Computed values

Q: What does MACE-MPA-0 (machine-learned potential) give for BaZnNiGa (R3m, No. 160)?
A: The bulk elastic modulus is 48 GPa.